Within v2-sregTM, tin ditelluride in P63mc, no. 186 is found to have a density of states N(E) averaged over approximately E_F ± 0.2 eV of 0.346 states/eV per atom.